Calculated properties

compound	space group	case	theory	ρ × λ parallel to the c axis [10⁻¹⁶ Ω m²]
BaPtGa	P63/mmc	on the lattice of SrPtGa	PBEsol	13.13